Calculated properties

| formula | system | theory | remark | stable charge across the gap of Si [e] |
|---|---|---|---|---|
| O_i close to the Si(110)–SiO₂ boundary | Δz = 1.7 Å into Si from interface 1, 2 Si bonded in the 0 state, 2 Si in the -2 state | HSE06 | one site in one model; shallow levels aren't counted; the defect moves or rebonds away from this site | 0.00 |